First-principles data

* α-cristobalite SiO2(101) at a hydroxyl coverage of 4.9 nm⁻² (one OH per silanol Si), reaction O-Sn(NMe2)3* + H2S → O-Sn(NMe2)2(SH)* + HNMe2 (co-reactant's ligand exchange; following O-H* + Sn(NMe2)4 → O-Sn(NMe2)3* + HNMe2; the grafted Sn is bonded to one O of the surface), A_cell = 1.63 nm²: rev-vdW-DF2//r2SCAN+rVV10 (remark: not checked against measurements) reactant adsorption energy (negative if bound) -0.51 eV, reaction energy after byproduct desorption, relative to the separated reactants -0.65 eV, energy of the adsorbed products relative to the separated reactants, prior to desorption -0.70 eV, volatile by-product desorption energy 0.05 eV
* H-saturated Si(100)-2×1 (two H per dimer, one on each Si), reaction Si-H* + Pt(acac)2 → Si-Pt(acac)* + Hacac (ligand exchange on a hydrogen-ended surface), A_cell = 1.18 nm²: r2SCAN+rVV10 (remark: not checked against measurements) reactant adsorption energy (negative if bound) -0.76 eV, reaction energy after byproduct desorption, relative to the separated reactants -0.77 eV, energy of the adsorbed products relative to the separated reactants, prior to desorption -0.91 eV, volatile by-product desorption energy 0.14 eV